| Crystal | Symmetry | Theory | Formation energy [eV/atom] |
|---|---|---|---|
| monoclinic Ni$_3$HfB$_2$O$_8$ | P2$_1$/c | r2SCAN+U | -2.2 |